Calculations on gaseous PH2(SiMe3)⁺ (doublet, cation of: (trimethylsilyl)phosphine) with ωB97X-D3(BJ) yield a Hirshfeld charge on P of 0.35 e, a Hirshfeld charge on each terminal H atom bonded to the central P of 0.07 e, a Hirshfeld charge on the trimethylsilyl ligand of 0.51 e, a Hirshfeld Nα − Nβ for the P atom of 0.84, an integrated spin density per monoatomic H ligand of the central P (Hirshfeld partitioning) of 0.03 and a Hirshfeld spin population on the trimethylsilyl ligand of 0.10.